Within r²SCAN+rVV10, the reaction Al-N + H2 → Al-H + H-N of one molecule with one Al-N bond in Al$_{3}$O$_{3}$N (amorphous) (after reaction, 1.97 Å bond chosen as representative, attacked site AlO_3N_2, leaving N bound to 4 Al at 88°, 98° and 124° to the reacting bond) (remark: a learned potential made the glass; other bonds change too) is found to have a distance of the departing nitrogen atom from the attacked aluminum atom of 2.71 Å, a separation between the Al under attack and the incoming molecule's attacking H of 1.64 Å, an attacking hydrogen–transferred hydrogen separation of 2.01 Å and a r(leaving N···transferred H) of 1.03 Å.